Computed values

## C13H9BrN2O2Te (space group P21/c)
HSE06+D3 results
computed E_g: 2.20 eV

## ordered Hf0.5Ti0.5SnS4 (space group C2/m)
HSE06 results
computed E_g: 1.00 eV

## Sr2SnSb2 (space group Immm)
vdW-DF3-opt1 results
remark: doubtful: it includes the strain energy of another functional's geometry
heat of formation: -0.82 eV atom⁻¹

## Pb3Sc2Cr2As2O5 (space group I4/mmm)
HSE06 results
computed E_g: 0.00 eV